Simulation summary

Q: What does B3LYP-D4/C-PCM with 12 explicit outer waters give for the water-solvated [Fe(C₂H₄NO₂)₂(H₂O)₂] complex (octahedral, quintet, ligand bound by 2 amine N and 2 carboxyl O; ligand, in any protonation state: glycinate) (remark: a structure keeps a stray imaginary mode)?
A: The mean iron–carboxyl oxygen bond length is 2.153 Å, the avg. d(Fe–N_amine) is 2.200 Å, the average Fe–OH₂ bond length is 2.203 Å, the hydrogen-bond number NHB (donor: solute, acceptor: outer waters) is 6 and the no. of H-bonds accepted from outer H₂O is 6.